Calculated properties

Q: What does PBEsol give for the band of the antisymmetric C-H stretch of CH3 bonded to Al (4 modes per cell) at the reacting site after the step Si-H* + AlMe3 → Si-AlMe2* + CH4 on Si(100)-(2×1), with one H on each dimer atom (1.2 nm² cell) (remark: not checked against measurements; the product may have lower forms; rough, from few k-points)?
A: The absolute IR intensity A per cell (E ∥ surface, both directions summed) is 22 km/mol.

Q: What does PBEsol give for the band of the Si-O stretch of OH bonded to Si (mixed with the bend of OH bonded to Si; motion of the slab's own bonds; one mode per cell) on silylated amorphous SiO2 at coverages of 2.1 nm⁻² for OSi(CH3)3 and 2.1 nm⁻² for OH (slab model with a cell area of 1.5 nm²) (remark: not checked against measurements; one small patch, and a learned potential made the glass; rough, from few k-points)?
A: The absolute IR intensity A per cell (E ∥ surface, both directions summed) is 750 km/mol.

Task: estimate the rev-vdW-DF2 result for the band of the O-H stretch of hydrogen-bonded OH bonded to two Al (the lower in wavenumber of 2 such; one mode per cell) at the reacting site after the step O-H* + MoCl5 → O-MoCl4* + HCl on hydroxylated α-Al2O3(0001), with 15.3 bridging OH per nm² (1.4 nm² cell) (remark: not checked against measurements; the product may have lower forms).
Answer: integrated IR absorption intensity per cell, polarised along the surface normal 1.4 km/mol

Task: estimate the PBEsol result for the band of the N-H stretch of hydrogen-bonded NH bonded to two Si (the higher in wavenumber of 2 such; one mode per cell) at the reacting site after the step N-H* + Si(nPr)Cl3 → N-Si(nPr)Cl2* + HCl on β-Si3N4(0001) covered with NH2 (6.0 nm⁻²) and NH (6.0 nm⁻²) (slab model with a cell area of 1.5 nm²) (remark: not checked against measurements; the product may have lower forms).
Answer: integrated IR absorption intensity per cell, polarised along the surface normal 28 km/mol

Q: What does rev-vdW-DF2 give for the band of the O-H stretch of hydrogen-bonded OH bonded to two Hf (2 modes per cell) at the reacting site before the step O-H* + WF6 → O-WF5* + HF on OH-covered monoclinic HfO2(-111) (2.3 terminal OH nm⁻², 2.3 bridging OH nm⁻²) (slab model with a cell area of 1.3 nm²) (remark: not checked against measurements)?
A: The integrated IR absorption intensity per cell, polarised along the surface normal is 74 km/mol.

Task: estimate the PBEsol result for the band of the rock of NH2 bonded to Al (mixed with the wag of NH2 bonded to Al; rock of NH3 bonded to Al; the highest in wavenumber of 3 such; 5 modes per cell) on AlN(0001), with NH2 on three in four of the top Al atoms and NH3 on the rest (1.0 nm² cell) (remark: not checked against measurements; the slab has an unscreened polarization field; rough, from few k-points).
Answer: absolute IR intensity A per cell (E ∥ surface, both directions summed) 520 km/mol

Q: What does PBEsol give for the band of the bend of GeH bonded to three Ge (8 modes per cell) on Ge(100)-(2×1) with coadsorbed SH and H (one pair per dimer, all SH along one edge of the dimer row) (slab model with a cell area of 1.3 nm²) (remark: not checked against measurements)?
A: The integrated IR absorption intensity per cell, polarised along the surface normal is 0.9 km/mol.

Task: estimate the PBEsol result for the band of the bend of SiH bonded to three C (2 modes per cell) at the reacting site before the step Cl* + H* → HCl(g) (at two neighbouring top atoms (Si-Cl and Si-H)) on (0001)-oriented 4H-SiC with hydrogen surface termination outside the reaction site (slab model with a cell area of 1.0 nm²) (remark: not checked against measurements; less sure, as it couples to atoms that were held; rough, from few k-points).
Answer: absolute IR intensity A per cell (E ∥ surface, both directions summed) 670 km/mol